LAK ΔSCF on r2SCAN geometries predicts that the metal atom (of those within 4 Å) whose 1s level changes most at an O vacancy (charge +2) in non-crystalline In–Ga–Zn oxide with [In]:[Ga]:[Zn] = 3:1:2 (remark: not checked against measurements; a learned potential made the glass; without the cell's charged background, about 0.2 eV higher per unit of positive charge; some sites include a lasting rearrangement of the glass) has a ΔEB(In 3d) relative to the In average in the defect-free film (mean of 12 sites where the atom is In) of 0.50 eV, an In 3d XPS binding-energy shift from the element's average in the defect-free film (lowest of 12 sites occupied by In) of -0.04 eV, an In 3d core-level binding energy shift relative to the In average in the defect-free film (maximum over 12 sites where the atom is In) of 0.86 eV, a mean In 3d core-level binding-energy shift over the 4 sites bonded to 4 O (relative to the In mean in the defect-free film) of 0.67 eV, a mean In 3d core-level binding-energy shift over the 8 sites bonded to 5 O (relative to the In mean in the defect-free film) of 0.41 eV and a ΔEB(Zn 2p) relative to the Zn average in the defect-free film (mean of 9 sites where the atom is Zn) of 0.61 eV.
LAK ΔSCF on r2SCAN geometries predicts that an In atom (neighbours O at 2.14, 2.16, 2.16, 2.27 and 2.34 Å; H at 1.99 Å; nearest metal Ga at 3.12 Å; 1.99 Å from the defect) at an O vacancy holding one H (charge +1; as H on metal; the missing O was bonded to 3 In; nearest metals In at 2.1 Å, In at 2.2 Å, In at 2.4 Å, In at 3.1 Å and In at 3.2 Å) in amorphous In-Ga-Zn oxide (In:Ga:Zn = 4:2:3) (remark: not checked against measurements; a learned potential made the glass; without the cell's charged background, about 0.2 eV higher per unit of positive charge) has a ΔBE(In 3d) relative to the In mean in the defect-free film of 0.27 eV.
LAK ΔSCF on r2SCAN geometries predicts that an In atom (neighbours O at 2.04, 2.06, 2.10, 2.25 and 2.41 Å; nearest metal Ga at 3.29 Å) in amorphous InGaZnO₄ generated with a cooling rate of 270 K/ps (quenched structure 6, no defects) (remark: not checked against measurements; a learned potential made the glass) has a ΔBE(In 3d) relative to the In mean in the defect-free film of -0.02 eV.
r2SCAN ΔSCF gives an In atom (with a share of the trapped electrons; neighbours O at 2.06, 2.13, 2.23 and 2.27 Å; nearest metal In at 2.71 Å; 2.03 Å from the defect) at an O vacancy holding one H (charge -1; as H on metal; the missing O was bonded to 2 In and 1 Ga; nearest metals In at 2.0 Å, In at 2.0 Å, In at 3.4 Å, In at 3.4 Å and In at 3.5 Å) in amorphous In-Ga-O with In:Ga = 3:1 (remark: not checked against measurements; a learned potential made the glass; metals trap two of the electrons, and in HSE06 such forms are almost never as stable as charge +1; without the cell's charged background, about 0.2 eV higher per unit of positive charge) a ΔBE(In 3d) relative to the In mean in the defect-free film of -0.25 eV.